Compound, Case, Theory, Remark, Result
"transfer of one oxygen atom from O3* to the surface, leaving O2*, on Rh(111) initially covered with 1.3 Cp rings/nm²", supercell area of 1.57 nm², RPBE//rev-vdW-DF2, "no saddle, as the path falls straight to the products; a reactant or product has no intact minimum", "maximum of the proposed path's energy profile (separately adsorbed products set to zero) 2.20 eV; maximum energy along the proposed reaction path, relative to the gas-phase reactant -1.99 eV"
"HCl* → Cl* + H* elementary step on the (10-12) facet of NbSi2 (Si termination, 13.7 O/nm² precoverage)", supercell area of 1.53 nm², rev-vdW-DF2, "this method missed its lab check on clean surfaces' barriers; the surface itself rearranges; the layer rearranges into a lower form than its reference; the layer has a lower arrangement that the search missed; counts from the reactant's rearranged layer; the top may be too high, as its layer is in a higher form than the reactant's; may include a further rebuilding of the surface; a lower path, on which other bonds change too, may exist; no saddle, as the path falls straight to the products", maximum of the proposed path's energy profile (separately adsorbed products set to zero) 2.31 eV